{"formula": "a free-standing (101) film of 6 cation layers cut from tetragonal (P42/nmc) HfO2", "case": "indexed on a 3.6 × 3.6 × 5.2 Å cell, with 2 H2O taken up on each face, doped with 1 La for Hf and 1 interstitial H per 45 Å² cell, dopants in the second cation layer at the face with the lower vacuum level before doping", "xc": "r2SCAN+rVV10", "remark": "not checked against measurements; the doped film is only metastable", "average effective coordination number (ECN) of lanthanum atoms": 7.7, "⟨d_bond⟩ of La [Å]": 2.450, "average net Bader charge per La atom [e]": 2.17, "shortest lanthanum–hydrogen distance [Å]": 4.22, "average change in the vectors between bonded atoms far from any dopant [Å]": 0.14}
{"formula": "reaction NiCp2* → Ni(Cp)* + (Cp)* on Ni/Si-terminated NiSi(111) precovered with 2.6 H per nm²", "case": "1.54 nm² cell", "xc": "harmonic transition-state theory on rev-vdW-DF2", "remark": "this method missed its lab check on clean surfaces' barriers; DFT didn't follow the whole path; may be too fast, as any rise to the separated fragments isn't counted", "log10 of the forward rate constant in s⁻¹ at 200 °C": -2.3, "log10 of the forward rate constant in s⁻¹ at 300 °C": 0.5, "log10 of the forward rate constant in s⁻¹ at 400 °C": 2.5}
{"formula": "rupture of the Si–N linkage of Si(OH)₃–NHSiH₃ (a molecular model of silicon nitride) on reaction with the F⁻ ion in water", "case": "6 further explicit waters, etchant at 1 mol/L, associative path", "xc": "PBE0-D3(BJ)/SMD//B3LYP-D4", "remark": "this method missed its lab check", "relative Gibbs energy of the pre-reactive complex (25 °C, separated reactants as zero) [kJ/mol]": -0.1, "G(TS1) − G(separated reactants) for Si–F formation at 25 °C [kJ/mol]": 35.9, "relative Gibbs energy of intermediate 1 (adduct, 25 °C, separated reactants = 0) [kJ/mol]": 24.0, "G(TS2) − G(separated reactants) for H transfer at 25 °C [kJ/mol]": 43.3, "ΔG of the second intermediate vs. separated reactants (adduct, 25 °C) [kJ/mol]": 40.5, "Gibbs energy of the third reaction intermediate (adduct) minus the summed Gibbs energies of the individual reactants at 25 °C [kJ/mol]": 29.2}
{"formula": "Si(111):H (1 H per top Si) + 5.2 HF/nm²", "case": "recoil ejection of F from the surface, kick along the outward normal to the F atom, which has 1 F-Si bond to the surface and is outermost, 1.15 nm² cell at 0 K", "xc": "RPBE on r2SCAN geometries", "remark": "the same calculation in r2SCAN missed its lab check on differences between elements' cohesive energies", "rigid dissociation energy for loss of neutral F (no atoms relaxed) [eV]": 6.45}